DFT results

Compound & Space group & Functional & Calculated E$_{gap}$ with SO coupling [eV] \\
\hline
AsNNiNp & P4/nmm & r2SCAN & 0.00 \\
CoMg$_{30}$O$_{32}$Sn & P4/mmm & r²SCAN+U & 1.23 \\
GaHf$_4$P & P4/mcc & r2SCAN & 0.00 \\
La8RhIrPt2 & P2/m & r2SCAN & 0.00 \\